| Formula | Functional | Remark | Energy of formation [eV per atom] | experiment |
|---|---|---|---|---|
| tetradymite-type Bi₂Te₂Se | r²SCAN | doubtful: it includes the strain energy of another functional's geometry | -0.34 | formation enthalpy -112 kJ/mol |